Simulation summary

HZO (HfZrO₄) [Pc], complex of an Y dopant on a Zr site and H in an interstitial position (Y(Zr)–Hᵢ), polar orthorhombic phase, Hf and Zr in alternate (001) planes, charge +1, spin 1/2, about C1 symmetry, nucleus: Y with 8 O at 2.14 to 3.02 Å and 1 H at 2.74 Å, part of the defect, 2.4 Å from the atom with the most spin by DD-PBE0 on HSE06 geometries (remark: a lower, rearranged state exists) → site spin magnetisation (Voronoi-cell integration) -0.001 electrons
trinickel silicide (Ni₃Si) [Pm-3m], Cd diffusion by exchange with a vacancy, on Ni's site, paired with a vacancy of Ni by r2SCAN meta-GGA (remark: not checked against measurements) → solute–vacancy binding energy (positive = attractive) 0.48 eV
reaction Rh(hfac)(CO)2* → Rh(CO)2* + hfac* on Rh(211) precovered with 10.1 H per nm², 1.78 nm² cell, hfac: hexafluoroacetylacetonate by rev-vdW-DF2 (remark: this method missed its lab check on clean surfaces' barriers; the barrier may be far too high, as the path may not begin at the reactant's lowest pose; DFT didn't follow the whole path; it binds differently on the clean surface; the clean surface's value is doubtful) → change in apparent activation energy relative to the clean surface, both measured from the gas phase 1.45 eV
amorphous InGaZnO_x (In/Ga/Zn molar ratio 2/1/2), O atom (bonded to 2 In and 1 Zn at 1.93 to 2.11 Å), defect-free, quenched sample 6 by HSE06 on r2SCAN geometries (remark: such values missed their lab check; a learned potential made the glass) → ¹⁷O quadrupole coupling constant (C_Q) 6.30 MHz
an O vacancy holding one H in amorphous In-Ga oxide (In:Ga = 1:2), charge 0, with H bonded to Ga at 1.63 Å, In at 2.27 Å, and 2.63 Å from the nearest O by r2SCAN meta-GGA (remark: a learned potential made the glass) → net Bader charge of H -0.41 e
wurtzite gallium(III) nitride [P6₃mc], complex of an Al dopant on a Ga site and a N-site vacancy (AlGa–VN), net spin 1 μB at charge +2 and 0 μB at charge +1 by HISS + one-dimensional multiphonon theory with HSE06 coupling (remark: one charge is never the lowest (negative U); the pair isn't bound at some charges; other routes probably dominate; such values missed their lab check badly, and real capture can be far faster) → electron capture cross section by direct multiphonon emission at 300 K for the defect in charge state +2 8.9e-24 cm²
Ga-Zn-O in the amorphous phase (Ga:Zn at. ratio 1:1), O atom (bonded to 2 Ga and 1 Zn; to 2 Ga and 2 Zn without the defect; 3.46 Å from the defect) at interstitial H (charge +1; as a hydroxyl; nearest metals Ga at 2.4 Å, Zn at 2.4 Å, Ga at 2.7 Å, Ga at 2.7 Å and Zn at 2.9 Å) by LAK on r2SCAN geometries (remark: such values missed their lab check; a learned potential made the glass; includes a lasting rearrangement of the glass) → ¹⁷O quadrupole coupling constant (C_Q) 4.76 MHz
zinc-blende InP [F-43m], O on P's site next to O on P's site, charge +1, spin 1/2, about Cs symmetry, nucleus: P with 4 In at 2.56 to 2.57 Å, 6.65 Å from the atom with the most spin, mean of 2 alike by DD-PBE0 on HSE06 geometries (remark: this charge is never the stable one) → site spin magnetisation (Voronoi-cell integration) 0.011 electrons
gaseous Ge(SiCl3)Cl3, name: trichloro(trichlorosilyl)germane by binary-encounter-Bethe (BEB) theory on G0W0 levels//ωB97X-D3(BJ) (remark: not checked against measurements) → total electron ionization cross section at 100 eV 24.1 Å², total electron ionization cross section at 200 eV 18.4 Å², total electron ionization cross section at 500 eV 10.5 Å², total electron ionization cross section at 1000 eV 6.24 Å²
monoclinic hafnia [P2₁/c], complex of a Ba dopant on a Hf site and a Nb dopant on a Hf site (BaHf–NbHf), in its lowest form at each charge by HSE06 hybrid DFT (remark: the pair may not be bound; the supercell may bias an open shell's anisotropy; not checked against measurements) → CTL (-2/-3) referenced to the valence band edge, cell volume changed hydrostatically by -1.5% 5.135 eV, defect level E(-2/-3) − E_v, (001) biaxial strain of +2% 4.902 eV, ε(-2/-3) − E_VBM under [100] uniaxial stress at -1% strain 5.114 eV, ε(-2/-3) − E_VBM under [100] uniaxial stress at +1% strain 5.008 eV
carbon on the oxygen site with added hydrogen near the interface of a-Al₂O₃ on a-InGaZnO₄, 3.5 Å into the amorphous InGaZnO4 from interface 2 by r2SCAN meta-GGA (remark: one site in one model; includes a wider rearrangement of the stack; an unsure charge correction; the passivant doesn't stay bonded at the defect; not checked against measurements) → passivation reaction energy referenced to H₂ molecules, with the Fermi level at mid-gap of amorphous InGaZnO₄ (negative = exothermic) -0.92 eV
m-zirconium dioxide, Bi dopant on a Zr site (BiZr), net spin 1 μB at charge 0 and 0 μB at charge -1 by DD-r2SCAN (remark: one charge is never the lowest (negative U)) → ΔQ (0/-1) 1.40 amu^½ Å, ΔR_max between charge states 0 and -1 0.13 Å
corundum (aluminum oxide), complex of a Ca dopant on an Al site and a Si dopant on an Al site (CaAl–SiAl), charge +2, spin 1, about C1 symmetry, nucleus: Ca with 6 O at 2.07 to 2.35 Å, part of the defect, 4.13 Å from the atom with the most spin by DD-PBE0 on HSE06 geometries (remark: the isotropic part lacks core polarization) → a_iso for calcium-43 -12.6 MHz, anisotropic ⁴³Ca hyperfine constant b (A∥ = a + 2b) -1.62 MHz
the reaction SiH2I2* → SiHI2* + H* on Si-terminated MnP-type RhSi(011) (axes b < a < c) precovered with 4.4 PF3 per nm², 1.58 nm² cell by RPBE//rev-vdW-DF2 (remark: the reactant is unbound in this method, so this means little) → activation barrier relative to the adsorbed reactant 2.14 eV
AlGa₇As₈ [F-43m], Cd dopant on an Al site (CdAl), an ordered alloy by r2SCAN with HSE06 band edges (remark: this method missed its lab check) → most positive stable charge state 0.00 e, lowest stable charge state -1 e
reaction AlH3(N(CH3)3)* → AlH3* + N(CH3)3* on Al/Co-terminated CoAl(110) precovered with 14.3 Al per nm², 0.91 nm² cell by RPBE//rev-vdW-DF2 → activation barrier relative to the adsorbed reactant 0.60 eV, energy of the activated complex relative to the reactant in the gas phase -0.39 eV